{"formula": "orthorhombic Al3PAs2", "sg": "Imm2", "xc": "SevenNet-l3i5 (machine-learned potential)", "Hill-averaged shear modulus G_H [GPa]": 33.85, "E_VRH [GPa]": 88.19, "VRH Poisson's ratio": 0.303, "estimated Vickers hardness (empirical correlation) [GPa]": 5.111, "isotropic aggregate V_P [km/s]": 6.091, "transverse elastic wave velocity in the polycrystal [km/s]": 3.239}
{"formula": "orthorhombic In7GaP4As4", "sg": "Pmm2", "xc": "PET-MAD-S 1.6 (machine-learned potential)", "Hill-averaged shear modulus G_H [GPa]": 29.44, "E_VRH [GPa]": 76.08}